DFT results

rev-vdW-DF2//r2SCAN+rVV10 predicts that the reaction N-H* + MoCl5 → N-MoCl4* + HCl at a full inhibitor layer of butanethiol (bound by BuSH + NH2* → C4H9S* + NH3; 3.4 per nm²), less one molecule per cell, on (2×1)-reconstructed Si(100) with each dimer capped by one NH₂ and one H (NH₂ groups all on the same side of the row) (1.18 nm² cell) (remark: not checked against measurements) has a reaction energy (from the separated reactants to the adsorbed products) of -0.28 eV and a reaction energy (from the separated reactants to the separated products) of 0.02 eV.